Computed values

Formula; Symmetry; Case; Functional; Remark; Result
CHC adlayer on the Ir(111) surface; -; 1.03 nm² cell; optB88-vdW//rev-vdW-DF2; the surface itself rearranges; "mean formation energy per adsorbate (4.8 per nm², against CH4(g) and H2(g)) 2.82 eV; mean formation energy per adsorbate (5.8 per nm², against CH4(g) and H2(g)) 2.92 eV; mean formation energy per adsorbate (6.8 per nm², against CH4(g) and H2(g)) 3.09 eV; mean formation energy per adsorbate (8.7 per nm², against CH4(g) and H2(g)) 3.37 eV"
gaseous InOF⁻; -; doublet, anion of: fluorooxoindium; ωB97X-D3(BJ); -; "In-O distance 1.964 Å; In-F distance 2.073 Å; F-In-O angle 118 degrees"
gas-phase dissociation TeMe(SiH3)⁺ → Te(SiH3) + CH3⁺; -; -; ωB97M-V//ωB97X-D3(BJ); not checked against measurements; dissociation energy at 0 K 3.92 eV
4-atom gold nucleus on the clean TaC(100) surface; -; lowest flat-lying form; r²SCAN+rVV10; -; "shortest Au-Au distance within the cluster 2.61 Å; shortest distance to a surface C atom 2.37 Å; net Bader charge on the cluster -1.28 e; net Hirshfeld spin moment on the cluster 0.0 μB; adhesion energy against the free cluster frozen in this shape (positive if bound) 7.20 eV"
Cu3Al; No. 59; single Cu self-diffusion hop by the vacancy mechanism, 2.57 Å jump with fractional vector -0.5, -0.25, 0.17, from the 2b Cu site to the 4e Cu site, with the a axis shorter than b; RPBE; not checked against measurements; "energy barrier 0.70 eV; energy barrier of the reverse jump 0.74 eV"
NO(a) → N(a) + O(a) dissociation step on the Al-terminated (001) facet of θ-CuAl2; -; -; optB88-vdW//rev-vdW-DF2; "the same calculation in rev-vdW-DF2 missed its lab check; the saddle has no imaginary mode on a rigid slab; the surface itself rearranges"; activation barrier from the adsorbed reactant 0.08 eV
Zr (zirconium); No. 194; I2 stacking fault on (0001); RPBE on r²SCAN geometries; not checked against measurements; fault energy 230 mJ/m²
In-doped layered hexagonal GaN (33.3% of cation sites, layers held flat); -; clamped to the wurtzite phase's (0001) plane at -1% biaxial strain, one quasi-random Ga32In16N48 cell; r²SCAN+rVV10; not checked against measurements; energy relative to the wurtzite film 568.5 meV per formula unit